{"compound": "TiPtSi", "space_group": "F4̄3m", "system": "+1% biaxial strain in the (001) plane", "method": "GGA-PBEsol", "calculated band gap [eV]": 0.82}